DFT results

DD-PBE0 gives chlorine interstitial in low-density a-InGaZnO4 with a density of 5.24 g cm⁻³ (form at this site for q = -1: chloride ion, bonds: Cl–Zn 2.40 Å and Cl–In 2.66 Å, EC − EF = 0 eV, reference: ½Cl2) (remark: a learned potential made the glass; not checked against measurements; one site in one model) a defect formation energy E^f[X^q] for q = -1 of -1.97 eV.
HSE06 (relaxed in HSE06) gives Cl_i defect in amorphous In-Ga-Zn oxide, cation ratio In:Ga:Zn = 1:1:4 (site where the -1 charge state is a chloride anion, Cl coordinated to three Zn atoms at 2.39, 2.46 and 2.66 Å, EF at the conduction band edge, with respect to 1/2 Cl2) (remark: a learned potential made the glass; not checked against measurements; one site in one model) a defect formation energy E^f[X^q] for q = -1 of -0.83 eV.
r²SCAN+rVV10//rev-vdW-DF2 predicts that CH2N adsorbed on Ru(10-15) (remark: the same calculation in rev-vdW-DF2 missed its lab check) has a formation energy (gas-phase references: CH4, NH3, H2) of 0.44 eV.
HSE06 hybrid DFT predicts that self-trapped holes (a peroxide at charge +2) in amorphous Ga-Zn oxide (Ga:Zn = 5:1) (on atoms within a few Å of an O site at the top of the valence band, originally bonded to Zn at 1.89 Å, Ga at 1.90 Å, Zn at 1.95 Å, Fermi level at the conduction band minimum, against the perfect film) (remark: a learned potential made the glass; not checked against measurements, and a related check on crystals missed; one site in one model) has a defect formation energy E^f[X^q] for q = +2 of 5.00 eV.
HSE06 hybrid DFT predicts that an N vacancy near the interface of a Si3N4 layer on the polar faces of GaN (1.5 Å into the amorphous Si3N4 from interface 1, the Ga face, (0001), of GaN against Si3N4, at a site bonded to 1 Ga + 2 Si, Fermi level at the VBM of GaN, against N2 molecules) (remark: one site in one model; the defect moves or rebonds away from this site; not checked against measurements) has an E^f (q = +1) of 0.14 eV, an E^f (q = 0) of 2.71 eV and an E^f (q = -1) of 4.75 eV.
HSE06 hybrid DFT predicts that nitrogen substituting for oxygen in amorphous indium gallium zinc oxide (In:Ga:Zn = 3:1:1) (replacing O that was bonded to In at 2.12, 2.24, 2.34 and 2.37 Å, Fermi energy at the conduction band edge, with respect to ½N2 and ½O2) (remark: a learned potential made the glass; not checked against measurements, and a related check on crystals missed; one site in one model; includes a lasting rearrangement of the glass) has a defect formation energy E^f[X^q] for q = +1 of 4.80 eV.
r²SCAN+rVV10//rev-vdW-DF2 gives a CH3CH(C)CH3 adsorbate on γ-phase TiAl(110) with Al termination (remark: the same calculation in rev-vdW-DF2 missed its lab check; the slab's lower magnetic state isn't used) a formation energy referenced to gas-phase CH4 and H2 of 2.90 eV.
optB88-vdW//rev-vdW-DF2 predicts that Ir(CH2CHCH2)(CH2CHCH) on the silicon-terminated IrSi(011) surface, Miller index referred to axes b < a < c (remark: the same calculation in rev-vdW-DF2 missed its lab check) has a formation energy relative to Ir(s), CH4(g) and H2(g) of 5.22 eV.
HSE06 (relaxed in HSE06) gives the F_O defect in a-Ga-Zn-O (Ga/Zn = 2/1) (at an O site with original Ga–O bond lengths of 1.84, 1.86 and 1.87 Å, EF at the CBM, referenced to ½F2 and ½O2) (remark: a learned potential made the glass; not checked against measurements; one site in one model; the ion has left its site, so it's more like an interstitial near a neutral vacancy) a defect formation energy E^f[X^q] for q = -1 of 0.71 eV.
rev-vdW-DF2 gives CH3C(CH2)(CH3)N adsorbed on the Si-terminated Mo3Si(110) surface (remark: this method missed its lab check) a formation energy (gas-phase references: CH4, NH3, H2) of 2.17 eV.
optB88-vdW//rev-vdW-DF2 predicts that C2 on Si-precovered (16.1 nm⁻²), Si-terminated CoSi2(111) (surface cell area 1.12 nm²) (remark: the same calculation in rev-vdW-DF2 missed its lab check on clean surfaces) has a formation energy referenced to gas-phase CH4 and H2 of 5.02 eV and a ΔΔE_ads vs. clean surface (positive = weaker binding) of 0.97 eV.
HSE06 (relaxed in HSE06) gives O_i defect in amorphous In-Ga-Zn oxide, cation ratio In:Ga:Zn = 4:1:1 (at a site where it rests at charge 0 as a peroxide ion, with O bonded to Ga at 1.89 Å, In at 2.26 Å, and O bonded to Zn at 1.98 Å, In at 2.21 Å, Ga at 2.21 Å, Fermi level at the conduction band minimum, against ½O2) (remark: a learned potential made the glass; not checked against measurements, and a related check on crystals missed; one site in one model) a defect formation energy E^f[X^q] for q = 0 of 1.22 eV.
RPBE//rev-vdW-DF2 gives the RhO/Rh(111) adsorption system (remark: the same calculation in rev-vdW-DF2 missed its lab check) a formation energy relative to Rh(s), H2O(g) and H2(g) of 2.26 eV.
optB88-vdW//rev-vdW-DF2 predicts that the CCHCHCHC/Pt(111) adsorption system (remark: the same calculation in rev-vdW-DF2 missed its lab check) has a formation energy referenced to gas-phase CH4 and H2 of 5.03 eV.
HISS gives interstitial H near the interface of Hf0.5Zr0.5O2/SiO2 on Si(001) (2.8 Å into the amorphous SiO2 from interface 3, the second interface of SiO2 with Hf0.5Zr0.5O2, bonded to 1 O at charge +1, bonded to 1 Si at charge -1, Fermi level at the VBM of Si, against H2 molecules) (remark: one site in one model; includes a wider rearrangement of the stack; not checked against measurements) an E^f (q = -1) of 1.58 eV.
RPBE//rev-vdW-DF2 predicts that MoO(H2O)(NH2) adsorbed on Mo/N-terminated β-Mo2N(001) (remark: the same calculation in rev-vdW-DF2 missed its lab check) has a ΔE_form (ref. Mo(s), NH3(g), H2O(g), H2(g)) of -1.33 eV.